crystal & symmetry & experiment & method & result \\
\hline
B3 beryllium telluride & - & - & Boltzmann equation in the hybrid HSE06 & relative coherence contribution to the lattice thermal conductivity at 300 K (BTE, HSE06) 0.00 %; highest-to-lowest directional ratio of lattice thermal conductivity κl at 300 K obtained by solving the BTE with HSE06 1.00; phonon thermal conductivity κph in the direction where it is lowest, from the Boltzmann equation with HSE06 at 300 K 87.15 W/m·K; HSE06-BTE average phonon linewidth normalized by frequency at 300 K 0.20 %; directionally averaged HSE06 κL at 300 K 87.1 W/m·K \\
MgNi4O8 & R-3m & - & Boltzmann equation in the hybrid HSE06 & relative coherence contribution to the lattice thermal conductivity at 300 K (BTE, HSE06) 1.00 %; HSE06-BTE average phonon linewidth normalized by frequency at 300 K 0.70 % \\
tetragonal CdLi2GeTe4 & I-42m, No. 121 & - & Boltzmann equation in the hybrid HSE06 & relative coherence contribution to the lattice thermal conductivity at 300 K (BTE, HSE06) 1.43 %; highest-to-lowest directional ratio of lattice thermal conductivity κl at 300 K obtained by solving the BTE with HSE06 1.71; phonon thermal conductivity κph in the direction where it is lowest, from the Boltzmann equation with HSE06 at 300 K 2.51 W/m·K; HSE06-BTE average phonon linewidth normalized by frequency at 300 K 1.62 %; directionally averaged HSE06 κL at 300 K 3.7 W/m·K \\
zinc aluminate spinel & - & thermal conductivity = 27.3 W/(m K) (ceramic, 97.0% dense, xenon flash) & Boltzmann equation in the hybrid HSE06 & relative coherence contribution to the lattice thermal conductivity at 300 K (BTE, HSE06) 3.33 %; highest-to-lowest directional ratio of lattice thermal conductivity κl at 300 K obtained by solving the BTE with HSE06 1.00; phonon thermal conductivity κph at 300 K in the direction of poorest heat conduction, calculated with HSE06 29.5 W/m·K; HSE06-BTE average phonon linewidth normalized by frequency at 300 K 0.82 %; mean phonon thermal conductivity at 300 K from Boltzmann transport with the HSE06 hybrid functional 29.45 W/m·K \\
monoclinic ScOF & P21/c & - & Boltzmann equation in the hybrid HSE06 & relative coherence contribution to the lattice thermal conductivity at 300 K (BTE, HSE06) 8.06 %; highest-to-lowest directional ratio of lattice thermal conductivity κl at 300 K obtained by solving the BTE with HSE06 1.51; phonon thermal conductivity κph in the direction where it is lowest, from the Boltzmann equation with HSE06 at 300 K 5.81 W/m·K; HSE06-BTE average phonon linewidth normalized by frequency at 300 K 2.10 %; mean phonon thermal conductivity at 300 K from Boltzmann transport with the HSE06 hybrid functional 7.30 W/m·K; κl,avg (HSE06, T = 300 K, grain size 20 nm) 4.66 W/m·K \\
chalcopyrite SnMgP2 & - & - & Boltzmann equation in the hybrid HSE06 & relative coherence contribution to the lattice thermal conductivity at 300 K (BTE, HSE06) 1.00 %; highest-to-lowest directional ratio of lattice thermal conductivity κl at 300 K obtained by solving the BTE with HSE06 1.17; phonon thermal conductivity κph in the direction where it is lowest, from the Boltzmann equation with HSE06 at 300 K 19.15 W/m·K; HSE06-BTE average phonon linewidth normalized by frequency at 300 K 0.70 %; directionally averaged HSE06 κL at 300 K 20.2 W/m·K \\
chalcopyrite BeSnAs2 & I-42d & - & Boltzmann equation in the hybrid HSE06 & relative coherence contribution to the lattice thermal conductivity at 300 K (BTE, HSE06) 0.45 %; maximum-to-minimum directional phonon thermal conductivity ratio at 300 K from HSE06 1.13; phonon thermal conductivity κph at 300 K in the direction of poorest heat conduction, calculated with HSE06 24.99 W/m·K; average frequency-normalised phonon broadening at 300 K at the HSE06 level 0.3 %; mean phonon thermal conductivity at 300 K from Boltzmann transport with the HSE06 hybrid functional 27.15 W/m·K \\
tetragonal Al5AgSe8 & P-42m, No. 111 & - & Boltzmann equation in the hybrid HSE06 & relative coherence contribution to the lattice thermal conductivity at 300 K (BTE, HSE06) 5.58 %; highest-to-lowest directional ratio of lattice thermal conductivity κl at 300 K obtained by solving the BTE with HSE06 3.10; phonon thermal conductivity κph at 300 K in the direction of poorest heat conduction, calculated with HSE06 1.19 W/m·K; HSE06-BTE average phonon linewidth normalized by frequency at 300 K 1.73 %; mean phonon thermal conductivity at 300 K from Boltzmann transport with the HSE06 hybrid functional 2.85 W/m·K \\